With a test of r2SCAN+U's magnetic order (no splitting calculated), we obtain for Sr2CrMoO6 in C2/m a mean altermagnetic splitting in HSE06 of 0.000 eV.
Calculations on NaScCl3 in Fddd with a study of an altermagnet's splitting in HSE06 (with r2SCAN's k-mesh correction) yield a mean altermagnetic splitting in HSE06 of 0.117 eV.
Calculations on MnNbS3 in R32 with a study of an altermagnet's splitting in HSE06 (with r2SCAN+rVV10's k-mesh correction) yield a mean altermagnetic splitting in HSE06 of 0.054 eV.
Calculations on RbNiPO4 in Pna21 with a study of an altermagnet's splitting in HSE06 (with r2SCAN+U's k-mesh correction) (remark: from a coarse k-mesh) yield a mean altermagnetic splitting in HSE06 of 0.015 eV.
Calculations on Mn2OICl in I4mm with a study of an altermagnet's splitting in HSE06 (with r2SCAN's k-mesh correction) (remark: from a coarse k-mesh) yield a mean altermagnetic splitting in HSE06 of 0.483 eV.
Calculations on Li2MnSeS in I212121 with a study of an altermagnet's splitting in HSE06 (with r2SCAN's k-mesh correction) (remark: from a coarse k-mesh) yield a mean altermagnetic splitting in HSE06 of 0.068 eV.
Calculations on Rb4YCr2F12 in I41md with a study of an altermagnet's splitting in HSE06 (with r2SCAN+U's k-mesh correction) (remark: from a coarse k-mesh) yield a mean altermagnetic splitting in HSE06 of 0.055 eV.
With a test of r2SCAN+U's magnetic order (no splitting calculated), we obtain for wurtzite manganese monoxide a mean altermagnetic splitting in HSE06 of 0.000 eV.
With a test of r2SCAN+U's magnetic order (no splitting calculated), we obtain for NiMnO2(OH) in Cmc21 a mean altermagnetic splitting in HSE06 of 0.000 eV.
Calculations on CaFeGeO5 in C2/c with a study of an altermagnet's splitting in HSE06 (with r2SCAN's k-mesh correction) (remark: from a coarse k-mesh) yield a mean altermagnetic splitting in HSE06 of 0.069 eV.
Calculations on K2FeVS4 in P4222 with a study of an altermagnet's splitting in HSE06 (with r2SCAN's k-mesh correction) (remark: from a coarse k-mesh) yield a mean altermagnetic splitting in HSE06 of 0.120 eV.
With a study of an altermagnet's splitting in HSE06 (with r2SCAN+U+rVV10's k-mesh correction), we obtain for Co3CrI8 in C2/c (remark: from a coarse k-mesh) a mean altermagnetic splitting in HSE06 of 0.097 eV.
With a test of r2SCAN+U's magnetic order (no splitting calculated), we obtain for CoNbO4 in I41md a mean altermagnetic splitting in HSE06 of 0.000 eV.
Calculations on AgPtO3 in Cc with a test of r2SCAN's magnetic order (no splitting calculated) yield a mean altermagnetic splitting in HSE06 of 0.000 eV.
With a study of an altermagnet's splitting in HSE06 (with r2SCAN's k-mesh correction), we obtain for NaBiCu2O4 in P4/nmm a mean altermagnetic splitting in HSE06 of 0.064 eV.
With a study of an altermagnet's splitting in HSE06 (with r2SCAN's k-mesh correction), we obtain for MnFeVO5 in C2/c (remark: from a coarse k-mesh) a mean altermagnetic splitting in HSE06 of 0.119 eV.
With a study of an altermagnet's splitting in HSE06 (with r2SCAN+U's k-mesh correction), we obtain for Co2O(SO4) in I41/amd (remark: from a coarse k-mesh) a mean altermagnetic splitting in HSE06 of 0.055 eV.
With a study of an altermagnet's splitting in HSE06 (with r2SCAN's k-mesh correction), we obtain for RbRu2O5F in I41md (remark: from a coarse k-mesh) a mean altermagnetic splitting in HSE06 of 0.061 eV.
Calculations on Na4Fe2BeAs4 in I-42m with a study of an altermagnet's splitting in HSE06 (with r2SCAN+rVV10's k-mesh correction) (remark: from a coarse k-mesh) yield a mean altermagnetic splitting in HSE06 of 0.148 eV.
With a study of an altermagnet's splitting in HSE06 (with r2SCAN+rVV10's k-mesh correction), we obtain for Mn3Se2S in P-62m a mean altermagnetic splitting in HSE06 of 0.260 eV.
Calculations on InCrSe2 in P63/mmc with a test of r2SCAN's magnetic order (no splitting calculated) yield a mean altermagnetic splitting in HSE06 of 0.000 eV.
With a study of an altermagnet's splitting in HSE06 (with r2SCAN's k-mesh correction), we obtain for NbTcO4 in P-421m (remark: from a coarse k-mesh) a mean altermagnetic splitting in HSE06 of 0.111 eV.
Calculations on CrVO(PO4) in C2/c with a study of an altermagnet's splitting in HSE06 (with r2SCAN+U's k-mesh correction) (remark: from a coarse k-mesh) yield a mean altermagnetic splitting in HSE06 of 0.064 eV.
Calculations on Cs2AgHgCl6 in I4/mmm with a test of r2SCAN+rVV10's magnetic order (no splitting calculated) yield a mean altermagnetic splitting in HSE06 of 0.000 eV.